Computed values

BLYP+U predicts that scheelite-type barium molybdate (space group I41/a, tetragonal) (remark: doubtful) has a mean electron mass of 2.69 m_e. MN15-L predicts that CsBiS2 (space group R3m) has a mean electron mass of 0.27 m_e.